DFT results

Mn2NbW in Fm-3m, No. 225
functional: r²SCAN
atomic volume: 13.7 Å^3/atom

F15LiOV4 in Amm2, No. 38
functional: r2SCAN+U+rVV10
atomic volume: 11.2 Å^3/atom

GaInNiO4 in P4122, No. 91
functional: r2SCAN+U
atomic volume: 11.2 Å^3/atom

CuO3Zn2 in P42/mmc, No. 131
functional: r²SCAN
calculated E_gap: 1.14 eV

Nb2Se4Zn in Pnnm, No. 58, no spin
functional: r2SCAN+rVV10
atomic volume: 19.7 Å^3/atom

O4SiSn in I-42m, No. 121
functional: r2SCAN+rVV10
atomic volume: 11.4 Å^3/atom

O5TaW in Pba2, No. 32
functional: r2SCAN+U
shear modulus G: 87 GPa
Young modulus: 227 GPa

MgO6Sb2 in P42/mnm, No. 136
functional: r²SCAN
density: 5.99 g/cc
energy relative to the most stable decomposition products: -139 meV/atom
cohesive energy (E_coh): 4.60 eV/atom
measured: density 5.7 g/cm³ (bystromite, natural mineral)

ScNbF7 in I4/mmm
functional: HSE06+D3
calculated E_gap: 4.11 eV

Ga2AlSbTe6 in P1, no spin
functional: r2SCAN+rVV10
calculated smallest direct band-gap energy Eg,dir: 0.36 eV

RhTaZn in P4/mmm, No. 123
functional: r²SCAN
atomic volume: 15.1 Å^3/atom

O4ReSr2 in I4/mmm, No. 139, (001) slab
functional: r²SCAN
surface energy σ: 0.84 J/m^2

Mg2TiVN4 in R-3m, double counting: following, bands: r2scan, kelvin: 600
functional: r2SCAN+DMFT at 600 K
magnetic-ion contribution to the states at the poorer edge of the DMFT gap (0 if there is no gap or a wide band sets it): 0.00 %

BrClGd in P63mc, No. 186
functional: r2SCAN+rVV10
shear modulus G: 15 GPa
Young modulus: 37 GPa

Ni3O5Si in R-3, No. 148
functional: r2SCAN+U
atomic volume: 11.9 Å^3/atom

Cl8Fe2Ge2O3 in P-3, No. 147
functional: r2SCAN+U+rVV10
density: 2.38 g/cc
energy relative to the most stable decomposition products: 303 meV/atom